Calculated properties

Zn-doped InAs (F-43m, 6.25% of In sites substituted, 1.1×10²¹ cm⁻³), periodic array of neutral dopants, at the undoped r2SCAN+rVV10 lattice, no spin-orbit coupling by HSE06 on r²SCAN geometries (remark: not checked against measurements) → doping-induced valence band edge shift (aligned at the host cores) 0.108 eV, band-unfolding weight of the VBM state 99 %, Zn share of the VB edge 2.0 %, CBM shift upon doping, with host-core alignment 0.094 eV, unfolded spectral weight of the conduction band minimum 100 %, Zn-projected weight of the conduction-band edge 2.7 %
3C-SiC (F-43m) with Ga on 3.7% of the Si sites (1.8×10²¹ cm⁻³), periodic array of neutral dopants, at the undoped r2SCAN lattice, no spin-orbit coupling by LAK on r²SCAN geometries (remark: not checked against measurements) → doping-induced valence band edge shift (aligned at the host cores) 0.216 eV, band-unfolding weight of the VBM state 75 %, Ga share of the VB edge 7.7 %, CBM shift upon doping, with host-core alignment 0.113 eV, unfolded spectral weight of the conduction band minimum 98 %, Ga-projected weight of the conduction-band edge 2.4 %
Si3Ge (P-4m2) doped with phosphorus to 1.5×10²¹ atoms/cm³ (occupying 12.5% of the Ge sites), ordered alloy, periodic array of neutral dopants, at the undoped r2SCAN lattice, no spin-orbit coupling by LAK on r²SCAN geometries (remark: not checked against measurements) → doping-induced valence band edge shift (aligned at the host cores) -0.119 eV, band-unfolding weight of the VBM state 96 %, P share of the VB edge 2.2 %, CBM shift upon doping, with host-core alignment -0.144 eV, unfolded spectral weight of the conduction band minimum 96 %, P-projected weight of the conduction-band edge 8.7 %
Ta-doped InGaZnO4 (R3m, 25% of Ga sites substituted, 3.1×10²¹ cm⁻³), crystal with Ga and Zn in separate layers, periodic array of neutral dopants, at the undoped r2SCAN lattice, no spin-orbit coupling by TASK on r²SCAN geometries (remark: not checked against measurements) → doping-induced valence band edge shift (aligned at the host cores) -0.185 eV, band-unfolding weight of the VBM state 95 %, Ta share of the VB edge 0.8 %, minority-minus-majority spin splitting of the valence band maximum (VBM) 0.017 eV, CBM shift upon doping, with host-core alignment -0.083 eV, unfolded spectral weight of the conduction band minimum 95 %
3C-SiC (F-43m) with N on 3.7% of the C sites (1.8×10²¹ cm⁻³), periodic array of neutral dopants, at the undoped r2SCAN lattice, no spin-orbit coupling by LAK on r²SCAN geometries (remark: not checked against measurements) → doping-induced valence band edge shift (aligned at the host cores) -0.074 eV, band-unfolding weight of the VBM state 96 %, N share of the VB edge 0.9 %, CBM shift upon doping, with host-core alignment -0.122 eV, unfolded spectral weight of the conduction band minimum 99 %, N-projected weight of the conduction-band edge 1.6 %
P63mc phase of ZnO incorporating 2.6×10²¹ Br atoms per cm³ in place of 6.25% of its O atoms, periodic array of neutral dopants, at the undoped r2SCAN lattice, no spin-orbit coupling by LAK on r²SCAN geometries (remark: not checked against measurements) → doping-induced valence band edge shift (aligned at the host cores) 0.009 eV, band-unfolding weight of the VBM state 80 %, Br share of the VB edge 0.6 %, CBM shift upon doping, with host-core alignment -0.003 eV, unfolded spectral weight of the conduction band minimum 92 %, Br-projected weight of the conduction-band edge 1.6 %
Sn-doped SiGe (F-43m, 8.7×10²⁰ cm⁻³, 3.7% of Si sites substituted), ordered alloy, periodic array of neutral dopants, at the undoped r2SCAN lattice, no spin-orbit coupling by LAK on r²SCAN geometries (remark: not checked against measurements) → doping-induced valence band edge shift (aligned at the host cores) 0.064 eV, band-unfolding weight of the VBM state 96 %, Sn share of the VB edge 5.5 %, CBM shift upon doping, with host-core alignment 0.003 eV, unfolded spectral weight of the conduction band minimum 99 %, Sn-projected weight of the conduction-band edge 2.0 %
Ge (Fd-3m) doped with 1.85 at.% substitutional As (8.1×10²⁰ cm⁻³), periodic array of neutral dopants, at the undoped r2SCAN lattice, no spin-orbit coupling, conduction band edge taken at L by LAK on r²SCAN geometries (remark: not checked against measurements) → doping-induced valence band edge shift (aligned at the host cores) -0.065 eV, band-unfolding weight of the VBM state 99 %, As share of the VB edge 1.4 %, CBM shift upon doping, with host-core alignment -0.132 eV, unfolded spectral weight of the conduction band minimum 90 %, As-projected weight of the conduction-band edge 5.5 %
W-doped InGaZnO4 (R3m, 11.1% of In sites substituted, 1.4×10²¹ cm⁻³), crystal with Ga and Zn in separate layers, periodic array of neutral dopants, at the undoped r2SCAN lattice, site symmetry m, no spin-orbit coupling by HSE06 on r²SCAN geometries (remark: not checked against measurements; dopant states pin the Fermi level, so the carrier count is an estimate) → doping-induced valence band edge shift (aligned at the host cores) -0.024 eV, band-unfolding weight of the VBM state 99 %, W share of the VB edge 0.1 %, minority-minus-majority spin splitting of the valence band maximum (VBM) 0.005 eV, CBM shift upon doping, with host-core alignment 0.012 eV, unfolded spectral weight of the conduction band minimum 75 %
In-doped SiGe (F-43m, 7.3×10²⁰ cm⁻³, 3.12% of Ge sites substituted), ordered alloy, periodic array of neutral dopants, at the undoped r2SCAN lattice, no spin-orbit coupling by LAK on r²SCAN geometries (remark: not checked against measurements) → doping-induced valence band edge shift (aligned at the host cores) 0.171 eV, band-unfolding weight of the VBM state 89 %, In share of the VB edge 6.2 %, CBM shift upon doping, with host-core alignment 0.056 eV, unfolded spectral weight of the conduction band minimum 98 %, In-projected weight of the conduction-band edge 1.1 %
Sn-doped InGaZnO4 (R3m, 25% of Ga sites substituted, 3.1×10²¹ cm⁻³), crystal with Ga and Zn in separate layers, periodic array of neutral dopants, at the undoped r2SCAN lattice, no spin-orbit coupling by LAK on r²SCAN geometries (remark: not checked against measurements) → doping-induced valence band edge shift (aligned at the host cores) -0.085 eV, band-unfolding weight of the VBM state 96 %, Sn share of the VB edge 0.2 %, CBM shift upon doping, with host-core alignment -0.350 eV, unfolded spectral weight of the conduction band minimum 97 %, Sn-projected weight of the conduction-band edge 10 %
H-doped InGaZnO4 (R3m, 6.25% of O sites substituted, 3.1×10²¹ cm⁻³), crystal with Ga and Zn in separate layers, periodic array of neutral dopants, site beside 1 Ga and 3 Zn, at the undoped r2SCAN lattice, no spin-orbit coupling by TASK on r²SCAN geometries (remark: not checked against measurements) → doping-induced valence band edge shift (aligned at the host cores) -0.322 eV, band-unfolding weight of the VBM state 58 %, H share of the VB edge 0.0 %, CBM shift upon doping, with host-core alignment 0.185 eV, unfolded spectral weight of the conduction band minimum 87 %, H-projected weight of the conduction-band edge 3.5 %